Calculated properties

1. Ir2CuZn (space group P4mm), uniaxial strain ∥ [100]: -1.5%: HSE06 V/N 13.5 Å³ per atom
2. tricalcium tungstate (space group C2/m), uniaxial strain ∥ [100]: -1.5%: r2SCAN unit-cell edge length a 9.570 Å, b-axis lattice constant 5.718 Å, lattice parameter c 5.653 Å, calculated density 5.123 g/cc, average distance from each atom to its closest neighbor 2.036 Å, shortest bond length from O to its first coordination sphere 1.919 Å
3. Ba2CaO3 (space group C2/c), strained +2.4% in shear between [001] and [010]: PET-OMAD-S+D3(BJ) (machine-learned potential) E(ε) − E(0) 0.884 meV per atom, shear stress 0.625 GPa
4. Co2AlGe2 (space group P-3m1), under biaxial strain of -2% in the (0001) plane: HSE06 wavenumber of the lowest-lying optical phonon at the Brillouin zone centre (negative if imaginary) 167.0 cm⁻¹
5. ZnS (space group P63mc), +1% biaxial strain in the (0001) plane: Stillinger-Weber (force field) E(ε) − E(0) 1.153 meV per atom, average in-plane stress (tensile positive) 0.921 GPa
6. ordered LaSb0.25As0.75 (space group Pm-3m): LDA V/N 29.2 Å³ per atom
7. MnCo2In (space group Fm-3m): r2SCAN ΔEf 0.01 eV atom⁻¹
8. 1T-TiSe2 (space group P-3m1), +2.4% uniaxial strain along [1-100]: HSE12s electronic density of states near the Fermi level (within about 0.2 eV) 0.060 states/eV per atom